Computed values

formula, theory, "d(C_ads–Ru_surf), shortest [Å]", "d(N_ads–Ru_surf), shortest [Å]", adsorbate C–N bond length [Å], adsorbate N–H bond length [Å]
CNH adsorbed on Ru(0001), rev-vdW-DF2, 2.02, 2.20, 1.31, 1.03